DFT results

Formula, Case, Functional, Remark, Result
a-InGaZnO4 (cooling rate 270 K/ps), "O atom (bonded to 3 In and 1 Zn; 3.63 Å from the defect) at an O vacancy holding two H (charge +2; as one H on metal and a hydroxyl; the missing O was bonded to 1 In, 1 Ga and 2 Zn; nearest metals Ga at 1.8 Å, Zn at 2.1 Å, In at 2.3 Å, Zn at 2.5 Å and Zn at 3.3 Å)", LAK on r2SCAN geometries, such values missed their lab check; a learned potential made the glass, C_Q(¹⁷O) 1.89 MHz
a-InGaZnO (In:Ga:Zn = 1:3:2), "O atom (bonded to 2 Ga and 1 Zn; 3.60 Å from the defect) at an O vacancy (charge +2; the missing O was bonded to 2 In and 1 Zn; nearest metals In at 2.2 Å, In at 2.5 Å, Zn at 2.7 Å, Ga at 3.4 Å and Ga at 3.5 Å)", LAK on r2SCAN geometries, such values missed their lab check; a learned potential made the glass; includes a lasting rearrangement of the glass, C_Q(¹⁷O) 5.52 MHz
a-InGaZnO (In:Ga:Zn = 3:1:1), "O atom (bonded to 4 In; 3.47 Å from the defect) at an O vacancy (charge 0; the missing O was bonded to 2 In and 1 Ga; nearest metals Ga at 1.6 Å, In at 1.9 Å, In at 2.6 Å, In at 3.5 Å and In at 3.7 Å)", HSE06 on r2SCAN geometries, such values missed their lab check; a learned potential made the glass; it may ionize in a larger cell, C_Q(¹⁷O) 2.71 MHz
amorphous In-Ga-O with In:Ga = 3:1, "O atom (bonded to 3 In; 3.87 Å from the defect) at interstitial H (charge +1; as a hydroxyl; nearest metals In at 2.5 Å, In at 2.6 Å, In at 2.8 Å, In at 2.9 Å and In at 2.9 Å)", HSE06 on r2SCAN geometries, such values missed their lab check; a learned potential made the glass, C_Q(¹⁷O) 6.30 MHz
a-InGaZnO (In:Ga:Zn = 2:2:1), "O atom (bonded to 1 In, 2 Ga and 1 Zn; 2.36 Å from the defect) at interstitial H (charge +1; as a hydroxyl; nearest metals Ga at 2.4 Å, Zn at 2.5 Å, Ga at 2.5 Å, Ga at 2.8 Å and In at 2.9 Å)", DFT-r2SCAN, such values missed their lab check; a learned potential made the glass; includes a lasting rearrangement of the glass, C_Q(¹⁷O) 3.91 MHz; EFG asymmetry parameter η 0.70
amorphous Ga-Zn-O with Ga:Zn = 2:1, "O atom (bonded to 2 Ga and 1 Zn at 1.83 to 2.02 Å), quenched sample no. 1, free of defects", LAK on r2SCAN geometries, such values missed their lab check; a learned potential made the glass, C_Q(¹⁷O) 5.74 MHz
amorphous Ga-Zn oxide (Ga:Zn = 1:1), "O atom (bonded to 2 Ga and 1 Zn; 2.61 Å from the defect) at interstitial H (charge -1; as H on metal; nearest metals Zn at 1.6 Å, Ga at 2.6 Å, Zn at 2.6 Å, Zn at 3.0 Å and Ga at 3.1 Å)", HSE06 on r2SCAN geometries, such values missed their lab check; a learned potential made the glass; usually not the lowest form at this charge, C_Q(¹⁷O) -5.33 MHz
a-InGaZnO (In:Ga:Zn = 1:1:4), "O atom (bonded to 2 In and 2 Zn; 3.51 Å from the defect) at an O vacancy (charge +2; the missing O was bonded to 1 In and 3 Zn; nearest metals Zn at 2.4 Å, Zn at 2.4 Å, Zn at 2.4 Å, In at 2.6 Å and Zn at 3.1 Å)", HSE06 on r2SCAN geometries, such values missed their lab check; a learned potential made the glass; includes a lasting rearrangement of the glass, C_Q(¹⁷O) -1.12 MHz
a-InGaZnO (In:Ga:Zn = 5:1:3), "O atom (bonded to 2 In and 2 Zn; 2.62 Å from the defect) at interstitial H (charge -1; as H on metal; nearest metals In at 1.8 Å, Zn at 1.9 Å, In at 2.3 Å, Ga at 2.5 Å and Zn at 3.4 Å)", LAK on r2SCAN geometries, such values missed their lab check; a learned potential made the glass; usually not the lowest form at this charge, C_Q(¹⁷O) 2.33 MHz
amorphous In-Ga-O with In:Ga = 2:1, "O atom (bonded to 3 In and 1 Ga; 3.35 Å from the defect) at an O vacancy (charge +2; the missing O was bonded to 3 In and 1 Ga; nearest metals In at 2.1 Å, Ga at 2.1 Å, In at 2.4 Å, In at 2.7 Å and Ga at 3.1 Å)", LAK on r2SCAN geometries, such values missed their lab check; a learned potential made the glass, C_Q(¹⁷O) -2.71 MHz
a-InGaZnO (In:Ga:Zn = 5:1:6), "O atom (bonded to 2 In and 1 Zn; 3.10 Å from the defect) at an O vacancy holding one H (charge +1; as H on metal; the missing O was bonded to 1 In, 1 Ga and 2 Zn; nearest metals Ga at 1.8 Å, Zn at 2.0 Å, In at 2.1 Å, Zn at 2.7 Å and Zn at 3.0 Å)", DFT-r2SCAN, such values missed their lab check; a learned potential made the glass, C_Q(¹⁷O) 4.72 MHz; EFG asymmetry parameter η 0.27